Calculated properties

formula & symmetry & case & functional & remark & mixing energy [meV/atom] & interaction parameter [eV per shared site] & density [g/cm³] & volume above Vegard's law [%] \\
\hline
LuBiSn$_2$O$_7$ & No. 227 & random-alloy phase & r2SCAN & The cell didn't keep the structure that is given, since the atoms of one kind of site moved 0.22 Å together, so its values are those of a distorted form & -4.5 & -0.100 & 8.41 & 1.1 \\
Ba$_{0.5}$Sr$_{0.5}$Cu$_2$O$_2$ & No. 141 & random-alloy phase & r2SCAN & - & 2.4 & 0.049 & 5.81 & 0.0 \\